Simulation summary

When Cs2LiPuBr6 in P-3m1 is calculated with r2SCAN+U, the sizes of spin moments (with spin-orbit coupling, Pu) is 4.63 μB and the net spin moment (with spin-orbit coupling) is 4.86 μB per formula unit. When PbCuNiF6 in P-31c is calculated with r2SCAN+U, the sizes of spin moments (with spin-orbit coupling, Cu) is 0.78 μB and the sizes of spin moments (with spin-orbit coupling, Ni) is 1.74 μB. We ran r²SCAN on CsYbP2O7 in P21/c and found that its sizes of spin moments (with spin-orbit coupling, Yb) is 0.87 μB and its net spin moment (with spin-orbit coupling) is 0.92 μB per formula unit. We ran r²SCAN on CoZnSb in Pnma and found that its sizes of spin moments (with spin-orbit coupling, Co) is 0.79 μB. When RbNpVBr6 in P-31c is calculated with r2SCAN+U+rVV10, the sizes of spin moments (with spin-orbit coupling, Np) is 3.63 μB and the sizes of spin moments (with spin-orbit coupling, V) is 2.59 μB. When LiTl3U3S8 in R-3m is calculated with r2SCAN+rVV10, the sizes of spin moments (with spin-orbit coupling, U) is 1.76 μB. When NiScPa2S5 in Cmc21 is calculated with r²SCAN, the sizes of spin moments (with spin-orbit coupling, Pa) is 0.57 μB and the net spin moment (with spin-orbit coupling) is 0.12 μB per formula unit. When Cs2SnVBr6 in Fm-3m is calculated with r2SCAN+U+rVV10, the sizes of spin moments (with spin-orbit coupling, V) is 2.59 μB. When pyrochlore Cu2Hg2SF6 is calculated with r²SCAN, the sizes of spin moments (with spin-orbit coupling, Cu) is 0.77 μB and the net spin moment (with spin-orbit coupling) is 1.99 μB per formula unit. When LaMnInTe3 in Pnma is calculated with r2SCAN+rVV10, the sizes of spin moments (with spin-orbit coupling, Mn) is 4.23 μB. When Ca2LaNi6Pt3 in R-3m is calculated with r²SCAN, the sizes of spin moments (with spin-orbit coupling, Ni) is 0.48 μB and the net spin moment (with spin-orbit coupling) is 2.53 μB per formula unit. When In2CrSnCl6 in P-1 is calculated with r2SCAN+U+rVV10, the sizes of spin moments (with spin-orbit coupling, Cr) is 3.43 μB. When LiRaFeF6 in P312 is calculated with r2SCAN+U, the sizes of spin moments (with spin-orbit coupling, Fe) is 4.09 μB. We ran r²SCAN on Mn2NiPt8 in C2/m and found that its sizes of spin moments (with spin-orbit coupling, Mn) is 3.98 μB, its sizes of spin moments (with spin-orbit coupling, Ni) is 0.98 μB and its net spin moment (with spin-orbit coupling) is 1.44 μB per formula unit. We ran r2SCAN+rVV10 on Rb3Ba2NpTe6 in C2/m and found that its sizes of spin moments (with spin-orbit coupling, Np) is 2.94 μB. We ran r²SCAN on PuPb2 in I41/amd and found that its sizes of spin moments (with spin-orbit coupling, Pu) is 5.06 μB.